{"formula": "an O vacancy near the interface of amorphous Al2O3 on amorphous SiO2", "case": "0.6 Å into the amorphous Al2O3 from interface 1, at a site bonded to 1 Al + 1 Si", "xc": "TASK", "remark": "one site in one model; a lower structure may be missing; the same calculation in HSE06 missed its lab check", "+2/0 trap level above the valence band edge of amorphous Al₂O₃ [eV]": 1.93}